Formula; Space group; Case; Functional; Remark; Result
monoclinic HfO2; P2_1/c, monoclinic; Ta-on-Hf substitution next to a Ca-on-Hf substitution, charge -2, spin 1/2, about C1 symmetry, nucleus: O with 1 Ta at 2.04 Å and 2 Hf at 2.06 to 2.12 Å, 2.04 Å from the atom with the most spin; r2SCAN on HSE06 geometries; in a test radical the isotropic part was over 25% off the all-electron value; "a_iso(¹⁷O) -0.62 MHz; axial component of the ¹⁷O hyperfine tensor, (A∥ − A_iso)/2 -3.08 MHz"
monoclinic ZrO2; P21/c; C on O's site next to N on O's site, charge +2, spin 1/2, on the O site with 3 Zr at a mean 2.09 Å and the O site with 3 Zr at a mean 2.09 Å, about C1 symmetry, nucleus: O with 4 Zr at 2.12 to 2.37 Å, 3.53 Å from the atom with the most spin; r2SCAN on HSE06 geometries; in a test radical the isotropic part was over 25% off the all-electron value; "a_iso(¹⁷O) -5.68 MHz; axial component of the ¹⁷O hyperfine tensor, (A∥ − A_iso)/2 -1.69 MHz"
θ-Al2O3; C2/m; Mg on Al's site next to a vacancy of O, charge 0, spin 1/2, on the O site with 3 Al at a mean 1.83 Å and the Al site with 6 O at a mean 1.93 Å, about C1 symmetry, nucleus: O with 4 Al at 1.78 to 1.99 Å, 1.78 Å from the atom with the most spin; HSE06; this charge is never the stable one; "a_iso(¹⁷O) -18.1 MHz; axial component of the ¹⁷O hyperfine tensor, (A∥ − A_iso)/2 -3.45 MHz; ¹⁷O quadrupolar coupling constant CQ -1.13 MHz; electric field gradient asymmetry parameter 0.18; atomic spin population (Voronoi partitioning) 0.020 electrons; l = 0 projected spin population in the atom's PAW sphere 0.002 electrons"